uncovered (0001) face of cobalt, F atom (in CF; bonded to C) of reacted CF2 (split into CF (on Co) and F (on Co)), surface coverage 1.19 nm⁻² by PBEsol ΔSCF on r2SCAN+rVV10 geometries (remark: not checked against measurements; other products may be lower) → BE(F 1s) + Φ(adsorbate-free surface) − BE(F 1s, F bonded to C in CF2 gas) -4.45 eV
a-HfO2 with OH coverage of 6.7 nm⁻², F atom (bonded to Si; accepting an H bond from O) of intact adsorbed SiF2, surface coverage 0.84 nm⁻² by PBEsol ΔSCF on r2SCAN+rVV10 geometries (remark: not checked against measurements; one small patch, and a learned potential made the glass) → F 1s core-level shift (CLS) from the line of F bound to Si in gas-phase SiF2 -2.87 eV
F/AlN(0001) at θ = 0.75 F per surface Al, F atom (bonded to W, and to Al of the surface; one of 2 alike) of intact adsorbed WF6, surface coverage 1.00 nm⁻² by r2SCAN ΔSCF on r2SCAN+rVV10 geometries (remark: not checked against measurements; the slab has an unscreened polarization field; a bond of the surface opens) → F 1s core-level shift (CLS) from the line of F bound to W in gas-phase WF6 -0.04 eV, F 1s CLS in the initial-state approximation, relative to F bonded to W in isolated WF6 molecules 0.86 eV, final-state term of ΔBE(F 1s) vs. gas-phase WF6 (reference F bonded to W) -0.90 eV
uncovered (0001) face of ruthenium, F atom (bonded to Ti, and to Ru of the surface; F-Ti 1.91 Å, F-surface Ru 2.13 Å) of intact adsorbed TiF4, surface coverage 0.99 nm⁻² by PBEsol ΔSCF on r2SCAN+rVV10 geometries (remark: not checked against measurements) → BE(F 1s) + Φ(adsorbate-free surface) − BE(F 1s, F bonded to Ti in TiF4 gas) -3.49 eV